First-principles data

r²SCAN+rVV10 gives the band of the rock of CH3 bonded to C (mixed with the wag of CH2 bonded to C and Mo; the lower in wavenumber of 2 such; one mode per cell) at the reacting site after the step O-MoCl4* + BEt3 → O-MoEtCl3* + BEt2Cl (earlier: MoCl5 binds at O-H and loses Cl as HCl) on α-cristobalite SiO2(101) surface with 4.9 single silanol groups per nm² (1.6 nm² cell) (remark: such values missed their lab check in r2SCAN+rVV10; the product may have lower forms) an ω_harm of 902 cm⁻¹ and a harmonic wavenumber with deuterium substituted for hydrogen of 666 cm⁻¹.